First-principles data

Na2HgI4 in I-42m by r2SCAN+rVV10 (remark: without LO-TO splitting) => top zone-centre optical mode 166 cm⁻¹